First-principles data

compound	space group	method	theoretical energy gap [eV]
Mg6CuGa2	P-62m, #189	HSE06	0.00
RhCuAl6	P-6m2, #187	r2SCAN	0.00